Formula & Functional & Remark & Result \\
\hline
*CH3NCH → *CH3NC + *H over Ru(0001) & optB88-vdW//rev-vdW-DF2 & the same calculation in rev-vdW-DF2 missed its lab check & activation barrier from the adsorbed reactant 0.79 eV \\
the reaction MoOCl4* → MoOCl3* + Cl* on Mo(110) & RPBE//rev-vdW-DF2 & the saddle has no imaginary mode on a rigid slab; it probably has a faster way to split; the saddle is mainly another motion than the bond's breaking & activation barrier from the adsorbed reactant 0.00 eV; energy of the transition state relative to the gas-phase reactant -3.89 eV \\